First-principles data

Crystal & Symmetry & System & Theory & Remark & Result \\
\hline
Ga5BN6 & P3m1, no. 156 & - & PBEsol & - & volume 10.5 Å³ per atom \\
CdPb2S2Se & I4/mmm, no. 139 & - & PET-MAD-S 1.6 (machine-learned potential) & - & B_0 55 GPa \\
ZnMnIn2F6 & Fm-3m, no. 225 & biaxially strained by -1% in the (110) plane & r2SCAN & without LO-TO splitting & maximum zone-center phonon frequency (no LO-TO splitting) 479 1/cm \\
ordered K1.5Na0.5ZnSe2 & Cm, no. 8 & - & LDA & - & effective mass of electrons 0.21 mₑ \\
Ti4C2PSe & P-6m2, no. 187 & - & MACE-MPA-0 (machine-learned potential) & - & wavenumber of the lowest-lying optical phonon at the Brillouin zone centre (negative if imaginary) 130.8 1/cm \\
ordered Mg0.25Cd0.75S0.75Te0.25 & Pmn21, no. 31 & - & HSE06 & - & D_calc 4.500 g/cm^3; average nearest-neighbor distance ⟨d_NN⟩ 2.536 angstrom; a-axis length 8.478 angstrom; b-axis lattice constant 7.378 angstrom; cell length c 6.905 angstrom; average distance from the Cd site to its 4 nearest neighbors 2.624 angstrom \\
Cu3Co & Pmmm & - & r2SCAN & - & electronic DOS in a window of about ±0.2 eV centered on the Fermi energy 0.485 states/eV per atom; ⟨v_F⟩ 4.897 10⁵ m/s; spin polarization near E_F -41.44 %; G_H 56.14 GPa; E_VRH 150.1 GPa; max. atomic spin moment m_s 1.938 Bohr magnetons \\
GaInCdSe2Te2 & C2, no. 5 & under uniaxial strain of +2.4% in the [001] direction, other dimensions fixed & r2SCAN & - & energy relative to the unstrained structure 2.488 meV/atom; tension-positive uniaxial stress 1.039 GPa \\